DFT results

Formula & Space group & Case & Theory & Remark & Result \\
\hline
Sc3Pd4Ag & R-3m & Cu substituting for Pd (next to 3 Ag, 6 Pd and 5 Sc), 1 in 16 & OFR2 & - & density of states within about 0.4 eV of the Fermi level 0.586 states/eV per atom \\
Be17Ta2 & R-3m & neutral Be vacancy (10-fold site), 38-atom cell & BEEF-vdW & - & density of states within about 0.4 eV of the Fermi level 0.194 states/eV per atom \\
AlB2-type VB2 & P6/mmm & Gd dopant on a vanadium site, sublattice concentration 1/8 & PBEsol+SOC & - & density of states within about 0.4 eV of the Fermi level 0.407 states/eV per atom; net spin moment of the cell 6.504 μB; largest spin moment on one atom 6.610 μB; largest orbital moment on one atom, in size 0.015 μB \\
CoGa2 & Fddd & - & r2SCAN+rVV10 & - & density of states within about 0.4 eV of the Fermi level 0.582 states/eV per atom \\
Nb2RhAl3 & P63/mmc & neutral Al vacancy, 36-atom cell & PBEsol & - & density of states within about 0.4 eV of the Fermi level 0.654 states/eV per atom \\
Sr2Rh5Zn5 & Pmmm & neutral Ar interstitial, 24-atom cell & PBEsol & - & density of states within about 0.4 eV of the Fermi level 0.625 states/eV per atom \\
cubic LaMn7O12 & - & neutral O-site vacancy, 40 atoms per supercell & HSE06 & - & density of states within about 0.4 eV of the Fermi level 0.077 states/eV per atom; spin polarisation near the Fermi level 35.27 %; net spin moment of the cell 57.98 μB; largest spin moment on one atom 4.141 μB \\
NbSe2 & P63/mmc & Lu dopant on a Nb site (site 2 of 2), sublattice concentration 1/12 & vdW-DF-cx & - & density of states within about 0.4 eV of the Fermi level 0.609 states/eV per atom \\
TaPtSe2Te2 & P-3m1 & As dopant on a Se site, sublattice concentration 1/8 & r2SCAN & - & density of states within about 0.4 eV of the Fermi level 0.362 states/eV per atom \\
SrCu4Sn2 & I4/mcm & - & HSE06 & - & density of states within about 0.4 eV of the Fermi level 0.239 states/eV per atom \\
Ta6Zn7 & R-3m & Al dopant on a Zn site (6-fold site), with 14.3% aluminum & MVS & - & density of states within about 0.4 eV of the Fermi level 0.382 states/eV per atom \\
L12 TiAl3 & - & - & SCAN+rVV10 & - & density of states within about 0.4 eV of the Fermi level 0.525 states/eV per atom \\
RuIrNi2Al4 & R-3m & Pt dopant on an Ir site, sublattice concentration 1/4 & WC & - & density of states within about 0.4 eV of the Fermi level 0.484 states/eV per atom \\
Ta3TiV2C6 & P3m1 & - & r2SCAN & - & density of states within about 0.4 eV of the Fermi level 0.394 states/eV per atom \\
Ti4CrAlN2 & P-6m2 & neutral Al-site vacancy, 32 atoms per supercell & mBEEF & - & density of states within about 0.4 eV of the Fermi level 0.532 states/eV per atom; spin polarisation near the Fermi level 13.89 %; net spin moment of the cell 15.15 μB; largest spin moment on one atom 3.000 μB \\
ZnV2O4 & I41/amd & Si dopant on a Zn site, sublattice concentration 1/4 & HSE06 & not the ground state & density of states within about 0.4 eV of the Fermi level 0.042 states/eV per atom; spin polarisation near the Fermi level 99.99 %; net spin moment of the cell 18 μB; largest spin moment on one atom 2.135 μB \\